Q: What does r²SCAN shifted to the HSE06 gap with spin–orbit coupling give for ordered W₀.₅Mo₀.₅Te₂ [Cmm2]?
A: The theoretical onset above band gap is 0.07 eV, the onset of direct absorption at 10 per μm is 1.68 eV, the direct absorption at 589 nm is 25 per μm and the efficiency of an ideal solar cell 0.5 μm thick by direct absorption is 30.4 %.

Task: estimate the r2SCAN result for ScIrGa [Pnma].
Answer: permittivity at 633 nm (ε1) 0.31 and permittivity at 633 nm (ε2) 18

Q: What does r²SCAN+rVV10 shifted to the HSE06 gap give for La₂AgAlTe₅ [Cmc2₁]?
A: The refractive index at long wavelengths is 3.21, the electronic permittivity is 10.3, the refractive index at 589 nm is 3.75, the birefringence at long wavelengths is 0.058, the birefringence at 589 nm is 0.168 and the onset of direct absorption at 1 per μm is 1.43 eV.

Q: What does r2SCAN give for CaRh₆Se₈ [R3̄]?
A: The mean Bader charge (Ca) is 1.50 e, the mean Bader charge (Rh) is 0.23 e and the mean Bader charge (Se) is -0.36 e.